Simulation summary

Task: estimate the HSE06 result for Zr2HfN4 (space group Pnma).
Answer: mean atomic volume 12 Å³ per atom

Q: What does HSE06 give for CaC5H2O4N2·H2O (space group P21/c)?
A: The computed bandgap is 3.9 eV.

Task: estimate the r2SCAN+U result for GdVO3 (space group Pnma).
Answer: mass per unit volume 7.38 g cm⁻³ and decomposition energy (negative if stable) -71 meV atom⁻¹
In the lab, it shows a density of 7.41 g/cm³ (perovskite, from unit-cell volume).

Q: What does r2SCAN give for AlZn2AgS4 (space group I-42m)?
A: The mean atomic volume is 20 Å³ per atom.

Q: What does r2SCAN give for Ti3GeN2 (10-10) (space group P63/mmc)?
A: The E_vac − E_F is 3.3 eV.

Task: estimate the HSE06 result for MoTbB4 (space group Pbam) (remark: 4f levels left out).
Answer: computed bandgap 0.5 eV

Q: What does r2SCAN give for K8Sb2Se (space group Immm)?
A: The mass per unit volume is 2.48 g cm⁻³, the decomposition energy (negative if stable) is 24 meV atom⁻¹ and the cohesive energy (E_coh) is 2.05 eV per atom.

Q: What does r2SCAN give for IrLa2O6 (space group P21/c)?
A: The mass per unit volume is 7.12 g cm⁻³, the decomposition energy (negative if stable) is -31 meV atom⁻¹ and the cohesive energy (E_coh) is 6.03 eV per atom.

Q: What does r2SCAN give for epsilon-NbN?
A: The mass per unit volume is 8.17 g cm⁻³, the decomposition energy (negative if stable) is 246 meV atom⁻¹, the cohesive energy (E_coh) is 6.70 eV per atom and the DOS at the Fermi level is 0.65 per eV per atom.
As measured, NbN (NaCl type, Fm-3m) has a density of 8.4 g/cm³ and a cohesive energy of 7.49 eV per atom.

Q: What does r2SCAN give for TaK2Cl6 (space group I4/mmm)?
A: The formation energy per atom is -1.9 eV per atom.
Measurements on TaK2Cl6 (phase not stated) find a formation enthalpy of -1648 kJ/mol (single crystal, 298 K).

Q: What does r2SCAN+rVV10 give for CrTeCl (space group Pmmn) (remark: the magnetic order is undecided)?
A: The largest atomic magnetic moment is 2.99 Bohr magnetons, the magnetization is 0.50 T, the spin polarization ratio at the Fermi energy (absolute value) is 68 % and the energy of the lowest non-ferromagnetic order relative to the ferromagnetic state is 1 meV per magnetic atom.

Task: estimate the r2SCAN+rVV10 result for Mg2BaP2 (space group P-3m1).
Answer: formation energy per atom -1.1 eV per atom

Task: estimate the r2SCAN result for Be3N2 (space group P63/mmc).
Answer: modulus of elasticity in shear 189 GPa and elastic modulus (E) 443 GPa

Task: estimate the r2SCAN+DMFT at 600 K with a fixed double counting, paramagnetic result for Ti4C2O (space group C2/m).
Answer: DMFT spectral gap in the paramagnetic state 0.0 eV, DFT+DMFT mass enhancement factor 1.13, DMFT local moment μ_loc (instantaneous) 1.526 Bohr magnetons and long-lived local magnetic moment (DMFT) 0.06 Bohr magnetons

Q: What does r2SCAN+rVV10 give for CuAu-type BiNa?
A: The mass per unit volume is 6.97 g cm⁻³, the decomposition energy (negative if stable) is -51 meV atom⁻¹, the cohesive energy (E_coh) is 2.23 eV per atom and the DOS at the Fermi level is 0.32 per eV per atom.
In the lab, BiNa (P4/mmm) shows a density of 6.65 g/cm³ (X-ray).

Q: What does r2SCAN give for Y2SeS2 (011) (space group Immm)?
A: The IP is 6.2 eV.